r²SCAN molecular dynamics gives the recoil ejection of SiF from the surface of (100) face of silicon, 2×1 reconstructed and covered with one chlorine per dimer atom, after 6.8 chlorine atoms per square nanometer are swapped for fluorine (kick along the outward normal to the group SiF as a whole, which has 3 Si-Si bonds to the surface and whose Si lies 1.51 Å below the highest atom, 1.18 nm² cell at 0 K, one trajectory after a recoil of 8.553 eV) an atomic-sphere magnetic moment of the SiF group at t = 8.97 fs of 0.00 μB, an atomic-sphere magnetic moment of the SiF group at t = 18.76 fs of 0.00 μB, an atomic-sphere magnetic moment of the SiF group at t = 30.52 fs of 0.17 μB, an atomic-sphere magnetic moment of the SiF group at t = 45.05 fs of 0.13 μB, an atomic-sphere magnetic moment of the SiF group at t = 60.56 fs of 0.00 μB and an atomic-sphere magnetic moment of the SiF group at t = 79.95 fs of 0.00 μB. r²SCAN molecular dynamics predicts that the recoil ejection of SiF from the surface of amorphous Si3N4 bearing fluorine and NH in a rearranged geometry (kick along the outward normal to the group SiF as a whole, which has 3 Si-N bonds to the surface and whose Si lies 1.49 Å below the highest atom, 1.16 nm² cell at 0 K, one trajectory after a recoil of 16.52 eV) (remark: a learned potential made the glass) has an atomic-sphere magnetic moment of the SiF group at t = 6.61 fs of 0.00 μB, an atomic-sphere magnetic moment of the SiF group at t = 13.58 fs of 0.00 μB, an atomic-sphere magnetic moment of the SiF group at t = 22.93 fs of 0.38 μB, an atomic-sphere magnetic moment of the SiF group at t = 33.41 fs of 0.04 μB, an atomic-sphere magnetic moment of the SiF group at t = 46.91 fs of 0.00 μB and an atomic-sphere magnetic moment of the SiF group at t = 63.41 fs of 0.01 μB.